DFT results

With AM05, we obtain for ZrTa3Ga2 [Fmm2] a density of states within about 0.2 eV of the Fermi energy of 0.500 states/eV per atom.
Calculations on the (001) surface of SrCa2Ir [Cmcm] (4.6 Å film) with DFT-LDA yield a density of states within about 0.2 eV of the Fermi energy of 0.502 states/eV per atom.
With r²SCAN, we obtain for the (110) surface of cubic MgCu2In [No. 225] (t_film = 8.9 Å) (remark: doubtful) a density of states within about 0.2 eV of the Fermi energy of 0.292 states/eV per atom.
Calculations on the (110) surface of tetragonal Ti3NbFe2 [No. 123] (t_film = 10.4 Å) with HSE yield a density of states within about 0.2 eV of the Fermi energy of 0.488 states/eV per atom.
With rev-vdW-DF2, we obtain for the (100) surface of tetragonal ZrCuSi2 [No. 129] (t_film = 7.4 Å) (remark: doubtful) a density of states within about 0.2 eV of the Fermi energy of 0.547 states/eV per atom.
Calculations on a 2D slab of rhombohedral Zr3NbS8 [No. 166] (number of layers: 1) with HSE yield a density of states within about 0.2 eV of the Fermi energy of 0.387 states/eV per atom.
Calculations on the (10-10) surface of Ti6Ga2As [P-62m] (6.0 Å film) with AM05 yield a density of states within about 0.2 eV of the Fermi energy of 1.689 states/eV per atom.
With HSE, we obtain for the (100) surface of FePt2Ga [I4/mmm] (5.8 Å film) a density of states within about 0.2 eV of the Fermi energy of 0.357 states/eV per atom.
Calculations on a slab cut parallel to the (001) plane of SrNi4P2 (ca. 9 Å thick, in the ordered crystal's own setting) with r²SCAN yield a density of states within about 0.2 eV of the Fermi energy of 0.831 states/eV per atom.
Calculations on the (110) surface of MoRh3Al2 [P4/mmm] (4.0 Å film) with HSE (remark: doubtful) yield a density of states within about 0.2 eV of the Fermi energy of 0.663 states/eV per atom.
With r2SCAN+D3(BJ)-ATM+SOC, we obtain for the (10-10) surface of La3RhAl3Ge2 [P-62m] (18.7 Å film) a density of states within about 0.2 eV of the Fermi energy of 0.432 states/eV per atom.
With GGA-PBEsol, we obtain for the (0001) surface of hexagonal Au2Sb [No. 194] (t_film = 8.6 Å) a density of states within about 0.2 eV of the Fermi energy of 0.354 states/eV per atom.
With GGA-PBEsol, we obtain for the (100) surface of monoclinic BaNi3P2 [No. 12] (t_film = 6.6 Å) a density of states within about 0.2 eV of the Fermi energy of 0.619 states/eV per atom.
Calculations on orthorhombic NbPt3 [No. 59] with r2SCAN+SOC yield a density of states within about 0.2 eV of the Fermi energy of 0.553 states/eV per atom.
Calculations on the (010) surface of monoclinic Ti3InN [No. 12] (t_film = 6.2 Å) with r2SCAN+SOC yield a density of states within about 0.2 eV of the Fermi energy of 0.892 states/eV per atom.
With mBEEF, we obtain for the (11-20) surface of ScCrAs2 [R-3m] (7.5 Å film) a density of states within about 0.2 eV of the Fermi energy of 0.402 states/eV per atom, a DOS spin polarization near EF of 38.29 % and a maximum local spin moment of 3.555 μB.